WC run on HfMoCO (P3m1), on the lattice of HfMoCN finished: calculated band-gap energy = 0.0 eV